Task: estimate the MACE-MPA-0+D3(BJ) (machine-learned potential) result for the neutral I vacancy in PbCa₂I₆ in P3̄1m, no. 162 (27-atom cell, chemical potentials of the pure elements).
Answer: formation energy E_f 2.7 eV

Q: What does HSE06 give for a neutral Ti vacancy (site 2 of 4) in Ti7CuAl6 in P2/m (28-atom cell)?
A: The electronic density of states near the Fermi level (within about 0.4 eV) is 0.625 states/eV per atom.